First-principles data

Cu$_{3}$Ni$_{2}$Zn$_{3}$ [P$\bar{6}$2m, #189] by r2SCAN => enthalpy of formation -0.07 eV atom⁻¹
NbNi$_{5}$Sn$_{5}$Zr$_{4}$ [R3m, #160] by r2SCAN => plasma frequency ω$_{p}$ 1.68 eV, v$_{F}$,rms 2.71 ×10⁵ m/s, ρλ 47.5 ×10⁻¹⁶ Ω m², minimum unscreened plasma frequency 0.97 eV, ħω_p (max) 1.95 eV, best-axis ρλ 35.8 ×10⁻¹⁶ Ω m²
CInSc$_{2}$Y [P4/mmm, #123] by r2SCAN => CIE L* 76, a* -2, CIE 1976 b* coordinate -5, colour coordinate C* (CIELAB) 6
BaCoCm$_{2}$O$_{5}$ [Immm, #71] by r2SCAN+U shifted to the HSE06 gap => threshold energy for direct absorption of 1 per micrometer 3.49 eV, computed E$_{onset}$ − E$_{g}$ 0.43 eV, threshold energy for direct absorption of 10 per micrometer 4.20 eV, direct optical absorption coefficient α at λ = 589 nm 0.00 per μm, ideal solar cell efficiency η (thickness L = 0.5 μm, direct absorption) 1.4 %
HfInTiZn [P4mm, #99] by r2SCAN => plasma frequency ω$_{p}$ 3.77 eV, v$_{F}$,rms 4.51 ×10⁵ m/s, ρλ 16.8 ×10⁻¹⁶ Ω m², minimum unscreened plasma frequency 2.64 eV, ħω_p (max) 4.23 eV, best-axis ρλ 13.8 ×10⁻¹⁶ Ω m²
Cs2CoU3O12 [R-3m] by r2SCAN+U => enthalpy of formation -2.65 eV atom⁻¹
C$_{7}$H$_{5}$N$_{5}$ [P2$_{1}$/m, #11] by r2SCAN + SOC => energy separation of the spin-split valence bands 0.00 meV, VB spin-splitting coefficient α 0.00 eV Å, conduction-electron spin splitting 0.00 meV, conduction band spin splitting parameter α$_{c}$ 0.00 eV Å
Cd$_{2}$Cl$_{9}$CuRb$_{3}$ [P$\bar{3}$m1, #164] by r2SCAN+rVV10 => net magnetization 0.030 T, spin polarization P at the Fermi energy -100 %